Simulation summary

Crystal  Symmetry  Case  Method  Work function [eV]
MgPd2Ag  I4/mmm  (116) surface  GGA-PBEsol  4.4
scandium germanide (ScGe2)  Cmcm, #63  (131) surface  GGA-PBEsol  4.0
iron cobalt germanide (Fe6CoGe)  R-3m, #166  (01-18) surface  r²SCAN  4.7
tantalum zinc boride (Ta4ZnB)  P4/nbm, #125  (201) surface  r²SCAN  4.1
holmium aluminum silicide (Ho2AlSi2)  Immm, #71  (011) surface  r²SCAN  3.5
Fe-Ga-Al compound Fe6Ga2Al  P-3m1, #164  (01-13) surface  r²SCAN  4.6
CsCl-type IrAl(210) surface  -  -  GGA-PBEsol  4.6
hafnium niobium carbide (HfNb5C4)  C2/m, #12  (11-1) surface  r²SCAN  3.4
Ta2CTe2(0001) surface  P-3m1, #164  -  vdW-DF-cx  4.4
Ni8GeSi7  P-1  (01-1) surface, no spin  r²SCAN  4.7
Sc4Te2Se(10-14) surface  R-3m, #166  -  r²SCAN  3.0
molybdenum rhodium boride (Mo2RhB2)  Pnnm, #58  (110) surface  r²SCAN  4.2